Simulation summary

| compound | case | theory | remark | result |
|---|---|---|---|---|
| gas-phase reaction CH3CH2SH + cyclo[OSiH2OSiH2OSiH2] → CH3CH2SSiH2OSiH2OSiH2OH | second reactant: a molecular model of a siloxane ring of three Si; surface modeled: silica | transition-state theory with Eckart tunneling on CCSD(T)//ωB97X-D3(BJ) | not checked against measurements | log10 k_HPL at 100 °C (k in cm³/molecule/s) -34.7; log10 k_HPL at 200 °C (k in cm³/molecule/s) -30.5; log10 k_HPL at 300 °C (k in cm³/molecule/s) -27.8; log10 k_HPL at 400 °C (k in cm³/molecule/s) -25.8 |
| the gas-phase reaction MoOCl4 + Si(NH2)(OSiH3)3 → MoO(NHSi(OSiH3)3)Cl3 + HCl | second reactant: a molecular model of an amino group on oxide; surface modeled: silicon oxynitride | transition-state theory with Eckart tunneling on ωB97M-V//ωB97X-D3(BJ) | not checked against measurements | log10 k_HPL at 100 °C (k in cm³/molecule/s) -19.8; log10 k_HPL at 200 °C (k in cm³/molecule/s) -19.2; log10 k_HPL at 300 °C (k in cm³/molecule/s) -18.9; log10 k_HPL at 400 °C (k in cm³/molecule/s) -18.6 |
| silyl-transfer reaction WF6 + SiHCl3 → W(SiCl3)F5 + HF in the gas phase | - | transition-state theory with Eckart tunneling on CCSD(T)//ωB97X-D3(BJ) | not checked against measurements; its basis overbinds saddles with such heavy atoms, so the barrier is probably too low | log10 k_HPL at 100 °C (k in cm³/molecule/s) -47.1; log10 k_HPL at 200 °C (k in cm³/molecule/s) -40.2; log10 k_HPL at 300 °C (k in cm³/molecule/s) -35.7; log10 k_HPL at 400 °C (k in cm³/molecule/s) -32.5 |
| homogeneous gas reaction in which CuCl and Si2H6 swap ligands to yield CuH and SiH3SiH2Cl | - | transition-state theory with Eckart tunneling on CCSD(T)//ωB97X-D3(BJ) | not checked against measurements; its basis overbinds saddles with such heavy atoms, so the barrier is probably too low | log10 k_HPL at 100 °C (k in cm³/molecule/s) -14.1; log10 k_HPL at 200 °C (k in cm³/molecule/s) -13.3; log10 k_HPL at 300 °C (k in cm³/molecule/s) -13.0; log10 k_HPL at 400 °C (k in cm³/molecule/s) -12.8 |
| gas-phase reaction Hf(CH3O)(MeCp)2(CH3) + Si(NH2)4 → Hf(NHSi(NH2)3)(CH3O)(MeCp)(CH3) + MeCpH | second reactant: a molecular model of an amino group; surface modeled: silicon nitride; MeCpH: 1-methylcyclopentadiene | transition-state theory with Eckart tunneling on r2SCAN-D4//ωB97X-D3(BJ) | not checked against measurements; another of the model's groups binds in the highest saddle, which may lie too low | log10 k_HPL at 100 °C (k in cm³/molecule/s) -25.8; log10 k_HPL at 200 °C (k in cm³/molecule/s) -24.0; log10 k_HPL at 300 °C (k in cm³/molecule/s) -22.8; log10 k_HPL at 400 °C (k in cm³/molecule/s) -21.8 |
| silyl-transfer reaction HfCl4 + Si2H6 → Hf(SiH3)Cl3 + SiH3Cl in the gas phase | - | transition-state theory with Eckart tunneling on r2SCAN-D4//ωB97X-D3(BJ) | not checked against measurements | log10 k_HPL at 100 °C (k in cm³/molecule/s) -35.9; log10 k_HPL at 200 °C (k in cm³/molecule/s) -31.3; log10 k_HPL at 300 °C (k in cm³/molecule/s) -28.3; log10 k_HPL at 400 °C (k in cm³/molecule/s) -26.2 |
| oxidative addition MoCl4(g) + SiH4(g) → MoH(SiH3)Cl4(g) | - | transition-state theory with Eckart tunneling on PBE0-D3(BJ)//ωB97X-D3(BJ) | the same calculation in ωB97M-V missed its lab check on rates; part of the path wasn't followed, so the barrier may be higher; needs a change of spin, so may be far slower; may be far slower at low pressure; a path in another spin may be far faster | log10 of the high-pressure-limit rate constant (cm³ molecule⁻¹ s⁻¹) for the singlet pathway at 100 °C -31.4; log10 of the high-pressure-limit rate constant (cm³ molecule⁻¹ s⁻¹) for the singlet pathway at 200 °C -27.6; log10 of the high-pressure-limit rate constant (cm³ molecule⁻¹ s⁻¹) for the singlet pathway at 300 °C -25.1; log10 of the high-pressure-limit rate constant (cm³ molecule⁻¹ s⁻¹) for the singlet pathway at 400 °C -23.3 |
| the gas-phase silylation PtCl2(CO)2 + SiH4 → Pt(SiH3)Cl(CO)2 + HCl | - | transition-state theory with Eckart tunneling on ωB97M-V//ωB97X-D3(BJ) | not checked against measurements | log10 k_HPL at 100 °C (k in cm³/molecule/s) -28.2; log10 k_HPL at 200 °C (k in cm³/molecule/s) -25.0; log10 k_HPL at 300 °C (k in cm³/molecule/s) -22.9; log10 k_HPL at 400 °C (k in cm³/molecule/s) -21.3 |